DFT results

compound & symmetry & system & functional & remark & net spin on the atom (in its Voronoi cell) [electrons] \\
\hline
3C-SiC & F-43m & B on C's site next to a vacancy of C, 3C polytype, charge 0, spin 1/2, about Cs symmetry, nucleus: Si with 2 C at 1.86 to 1.87 Å and 1 B at 1.92 Å, 3.0 Å from the atom with the most spin & PBEsol on HSE06 geometries & not a gapped ground state in this method & 0.063 \\